Computed values

## N at the asymmetric grain boundary (Σ75, 52.2°, (3 -4 0)/(2 -11 10)) in face-centered cubic Ir, most stable arrangement found, 3.61 solute atoms per nm²
RPBE results
remark: not checked against measurements; the solute changed the boundary's structure
segregation energy per solute, mean, from its most favourable site in bulk Ir (negative if bound): -1.88 eV